r²SCAN gives oxygen interstitial close to the amorphous HfO2/amorphous In3GaZn2O8 interface (5.1 Å into the amorphous HfO2 from interface 1, bonded to 2 Hf + 1 O at charge 0, bonded to 3 Hf at charge -2, Fermi level at the VBM of amorphous In3GaZn2O8, against O2 molecules) (remark: one site in one model; not checked against measurements) a formation energy, charge state 0 of 0.61 eV and a formation energy, charge state -2 of 1.07 eV.